Computed values

compound  space group  case  functional  result
HfNiCuIn  P-3m1  -  SG4  density of states N(E) averaged over approximately E_F ± 0.4 eV 0.530 states/eV per atom
Li2SrAsH  #63  -  r²SCAN  conduction-band effective mass 0.78 m₀
Ir3Ni  Pmmm  neutral Ni vacancy, 32-atom cell  HSEsol  density of states N(E) averaged over approximately E_F ± 0.4 eV 0.800 states/eV per atom
MoPt2Si2Ge  -  (010)-cut slab, ~9 Å thick, indexed on the ordered crystal's axes, outermost Si replaced by Sn  HSE06  workfunction 4.4 eV